DFT results

SnGeO4 (P21/c) was studied in LDA, where its volume per atom equals 9.6 Å³/atom.